monoclinic ZrO$_{2}$, (La$_{\mathrm{Zr}}$–Cl$_{\mathrm{O}}$) defect complex, charge -1, spin 1/2, on the O site with 3 Zr at a mean 2.09 Å, about C1 symmetry, nucleus: Zr with 7 O at 2.06 to 2.30 Å, 3.09 Å from the atom with the most spin
functional: DD-PBE0 on HSE06 geometries
remark: not checked against measurements
e²qQ/h (⁹¹Zr): 12.3 MHz